Compound & Method & Remark & Result \\
\hline
amorphous SnO$_{2}$-doped ZnO (22 mol% SnO$_{2}$) & r²SCAN+rVV10 & a learned potential made the glass & average Born effective charge of O -2.08 e; average Born effective charge of Sn 3.93 e; average Born effective charge of Zn 2.14 e \\
a-SnO$_{2}$–ZnO–Ga$_{2}$O$_{3}$–ZrO$_{2}$ (50 mol% SnO$_{2}$, 23.3 mol% ZnO, 11.1 mol% Ga$_{2}$O$_{3}$, 15.6 mol% ZrO$_{2}$) & r²SCAN+rVV10 & a learned potential made the glass & average Born effective charge of Ga 3.07 e; average Born effective charge of O -2.15 e; average Born effective charge of Sn 4.11 e; average Born effective charge of Zn 2.24 e; average Born effective charge of Zr 5.02 e \\
a-ZrO$_{2}$–La$_{2}$O$_{3}$–SiO$_{2}$–TiO$_{2}$ (41.4 mol% ZrO$_{2}$, 14.9 mol% La$_{2}$O$_{3}$, 29.9 mol% SiO$_{2}$, 13.8 mol% TiO$_{2}$) & r²SCAN+rVV10 & a learned potential made the glass & average Born effective charge of La 4.23 e; average Born effective charge of O -2.31 e; average Born effective charge of Si 3.41 e; average Born effective charge of Ti 4.43 e; average Born effective charge of Zr 4.99 e \\
amorphous Si80Ca20 oxide & r²SCAN+rVV10 & a learned potential made the glass & average Born effective charge of Ca 2.31 e; average Born effective charge of O -1.65 e; average Born effective charge of Si 3.14 e \\
a-Si$_{0.5}$H$_{0.5}$ (density 2.073 g/cm³) & r²SCAN+rVV10 & a learned potential made the glass & average Born effective charge of H -0.60 e; average Born effective charge of Si 0.60 e \\
amorphous Nb35Al7Te58 oxide & r²SCAN+rVV10 & a learned potential made the glass & average Born effective charge of Al 3.45 e; average Born effective charge of Nb 6.11 e; average Born effective charge of O -2.30 e; average Born effective charge of Te 4.35 e \\
amorphous Hf75Ta20La5 oxide & r²SCAN+rVV10 & a learned potential made the glass & average Born effective charge of Hf 5.06 e; average Born effective charge of La 4.38 e; average Born effective charge of O -2.50 e; average Born effective charge of Ta 5.87 e \\
amorphous Hf71Al16Ta8Zr5 oxide & r²SCAN+rVV10 & a learned potential made the glass & average Born effective charge of Al 3.05 e; average Born effective charge of Hf 4.97 e; average Born effective charge of O -2.41 e; average Born effective charge of Ta 5.71 e; average Born effective charge of Zr 5.07 e \\